{"compound": "a Si dangling bond (backed by three Si) with added OH near the interface of HfO2 on Si(001)", "system": "0.7 Å into the Si from interface 2, the lower (001) face of Si against HfO2", "method": "DFT-HSE06", "remark": "one site in one model; the site was built around H, so may be tight; a lower structure may be missing; the passivant also bonds to other atoms; a nearby site is lower; a lower state of another sort isn't counted; not checked against measurements", "free-radical OH binding energy (positive for binding), total charge 0 unchanged [eV]": 5.51, "binding energy (positive if bound) relative to a free OH radical (Fermi level at the VBM of Si) [eV]": 5.51, "binding energy (positive if bound) relative to a free OH radical (Fermi level at mid-gap of Si) [eV]": 5.00, "binding energy (positive if bound) relative to a free OH radical (Fermi level at the CBM of Si) [eV]": 4.44}
{"compound": "Cl interstitial in amorphous In-Ga-O (In:Ga = 1:1)", "system": "at a site where it rests at charge -1 as a chloride ion, with Cl bonded to Ga at 2.40 Å, Ga at 2.57 Å, In at 2.60 Å, Fermi level at the conduction band minimum, against ½Cl2", "method": "DD-PBE0", "remark": "a learned potential made the glass; not checked against measurements; one site in one model", "defect formation energy, q = -1 [eV]": -0.98}